According to r2SCAN+U, Co2FeO4 [Imma] has a formation energy per atom of -1.4 eV per atom.
At the r2SCAN+rVV10 level, As2 B1 Cs1 K2 [C2/c] shows an electron effective mass along the b axis of 0.40 m_0, an electron effective mass m_e* at 9° from the (001) normal of 0.50 m_0 and an electron effective mass along a direction 9° from [100] of 0.62 m_0.
At the DFT (r2SCAN) level, O4 Pa2 S1 [R-3m] shows a zz component of the Pa electric-field-gradient tensor in its principal axis system of 45.9 ×10²¹ V/m², an electric field gradient asymmetry η at the protactinium nucleus of 0.00, a zz component of the S electric-field-gradient tensor in its principal axis system of 2.05 ×10²¹ V/m², an electric field gradient asymmetry η at the sulfur nucleus of 0.00, a S quadrupolar coupling constant C_Q (absolute value) of 3.45 MHz and a highest S NQR frequency of 1.72 MHz.
At the DFT (r2SCAN) level, Nd1 Zn3 [Pnma] shows a plasma frequency ω_p of 3.24 eV, a root mean square (RMS) electron velocity on the Fermi surface of 3.71 ×10⁵ m/s, a resistivity–mean free path product (ρλ) of 18.9 ×10⁻¹⁶ Ω m², a smallest principal plasma frequency of 3.18 eV, an ω_p,max of 3.28 eV and a ρ_0λ along the best axis of 18.8 ×10⁻¹⁶ Ω m².
At the DFT (r2SCAN) level, ordered Zr0.5Ti0.5In [P4/mmm] shows a magnetization of 0.14 T and a Fermi-level spin polarization of 16 %.
According to DFT (r2SCAN), Cr1 In2 Pt9 [P4/mmm] has a d_NN(Cr–Pt) of 2.74 Å, a nearest-neighbour Pt–Pt distance of 2.74 Å and a d_NN(Pt–In) of 2.81 Å.
At the r2SCAN+rVV10 level, C1 Cl7 Si3 [C2/c] shows a theoretical bandgap energy of 4.3 eV.
According to r2SCAN+rVV10, C5H13Cl3N2Zn [P2_1] has an electron DOS mass m_de of 1.2 m_0, an effective density of states in the conduction band at 300 K of 3.2e+19 cm⁻³, an energy distance from the lowest conduction band to the next of 0.67 eV, an effective mass (holes) of 7.9 m_0, an effective hole mass for density of states calculations of 7.3 m_0 and a valence band effective density of states N_v at 300 K of 5e+20 cm⁻³.
According to DFT (r2SCAN), Au1 Ga1 Hf4 N2 [P-6m2] has an average volume per atom of 16 Å³/atom.
At the DFT (r2SCAN) level, Rh6 Ta1 Ti1 [P4/mmm] shows a zz component of the Ti electric-field-gradient tensor in its principal axis system of -0.02 ×10²¹ V/m².
According to DFT (r2SCAN), Ba1 Cs4 F6 [R-3c] has an electron band mass of 0.51 m_0.
At the r2SCAN+rVV10 level, C7H5NOS [P-1] shows a theoretical smallest direct band-gap energy E_g,dir of 2.91 eV.
According to DFT (r2SCAN), Cu1 O3 Pb1 Y1 [Cmcm] has an E(VB) − E(VB−1) of 0.00 eV.
At the DFT (r2SCAN) level, Al1 Ga1 Sc1 Y1 [F-43m] shows an Y 4d PDOS at E_F (states/eV/Y atom) of 0.46, a Sc 3d PDOS at E_F (states/eV/Sc atom) of 0.63, a Ga 4s PDOS at E_F (states/eV/Ga atom) of 0.055, a Ga 4p PDOS at E_F (states/eV/Ga atom) of 0.13 and an Al 3p PDOS at E_F (states/eV/Al atom) of 0.18.
According to DFT (r2SCAN), EuNiIn2 [Cmcm] has a magnetic moment at the Eu site of 6.79 μ_B and a magnetic moment at the Ni site of -0.10 μ_B.
At the DFT (r2SCAN) level, Ge3 Ni12 Ta1 [P4/mmm] shows a small-sphere absorption in water over the 400–700 nm range of 14 μm²/μm³ and a small-sphere absorption in water over the 700–1350 nm range of 2.5 μm²/μm³.
According to DFT (r2SCAN), Sc4ZrAl [Cmmm] has a Bader volume averaged over Sc sites of 18.5 Å³, a Bader volume averaged over Zr sites of 30.0 Å³ and a Bader volume averaged over Al sites of 31.0 Å³.
According to r2SCAN+U+rVV10, Br8 K3 Mn1 Rb3 [R-3m] has a magnetic moment at the Mn site of 4.61 μ_B.
According to r2SCAN+rVV10, C11H8FeN4O7 [P-1] has a C24 of -3.4 GPa, a C25 of 7.3 GPa, a C26 of -4.2 GPa, a C34 of 0.3 GPa, a C35 of 11.3 GPa and a C36 of 1.2 GPa.
At the DFT (r2SCAN) level, Al2 In9 Sr3 [Immm] shows an unscreened Drude plasma frequency ħω_p of 4.73 eV, a lowest unscreened intraband plasma energy over electric-field directions of 4.43 eV, a position of the lowest plasmon resonance of 11.21 eV, a plasmonic quality factor −ε_1/ε_2 at 633 nm of 0.27, a solar-weighted absorptance of an optically thick sample of 30 % and a visible light transmission (VLT) through a 10 nm film of 16 %.
At the DFT (r2SCAN) level, Mg10Ag3Ga3 [P-62m] shows a 4d orbital population per Ag atom (occupied states) of 9.9, a band center ε_4d − E_F of occupied Ag states of -5.56 eV, a 4s orbital population per Ga atom (occupied states) of 1.7, a band center ε_4s − E_F of occupied Ga states of -6.33 eV, a 4p orbital population per Ga atom (occupied states) of 3.7 and a band center ε_4p − E_F of occupied Ga states of -2.48 eV.
At the hybrid DFT (HSE06) level, Ba3 Hf2 Mo1 O9 [C2/m] shows a theoretical bandgap energy of 1.3 eV.
According to r2SCAN+rVV10 shifted to the HSE06 gap, C4H3N5O3 [P21/c] has a theoretical onset–gap separation (E_onset − E_gap) of 0.13 eV, an absorption threshold for vertical transitions at α = 10 μm⁻¹ of 2.58 eV, a direct absorption coefficient at 589 nm of 0.00 per μm and an ideal solar conversion efficiency of a 0.5 micron thick PV cell without phonon-assisted absorption of 11.0 %.
According to DFT (r2SCAN), Pr2(I2O6)(IO3)4 [P21/c] has an E(VB) − E(VB−1) of 0.00 eV.
At the DFT (r2SCAN) level, Ag4Cu2F9 [C2/c] shows a d ln M/d ln V of 0.02 and a bulk modulus of 58.4 GPa.
According to DFT (r2SCAN), B2 ScAl [Pm-3m] has a formation energy per atom of -0.5 eV per atom.
According to DFT (r2SCAN), Ba2 Ga16 Pt9 [Immm] has an average volume per atom of 18 Å³/atom.
At the DFT (r2SCAN) level, Ba2 Nb2 O7 [Cmc2_1] shows an electron m* (∥ a) of 0.75 m_0, a c-axis electron effective mass of 3.3 m_0 and an electron effective mass along the b axis of 7.2 m_0.
According to DFT (r2SCAN), Ag2 Mg6 Zn1 [Immm] has a d_NN(Mg–Ag) of 2.67 Å, a d_NN(Ag–Zn) of 2.81 Å and a d_NN(Mg–Zn) of 2.83 Å.
According to DFT (r2SCAN), F4 Fr3 Li1 [C2/m] has a convex hull distance ΔE_hull of 15 meV/atom, a theoretical density of 6.54 g/cm³ and an energy of formation including the spin-orbit interaction of -2.853 eV per atom.
At the DFT (r2SCAN) level, F7 Na1 Rb2 Zn2 [I4/mmm] shows an in-plane electron effective mass m*_ab of 0.49 m_0 and a c-axis electron effective mass of 0.51 m_0.
According to DFT (r2SCAN), Al1 Fe3 Sc2 [P6_3/mmc] has a C11 of 212 GPa, a C12 of 58.4 GPa, a C13 of 55.4 GPa, a C33 of 171 GPa and a C44 of 60.1 GPa.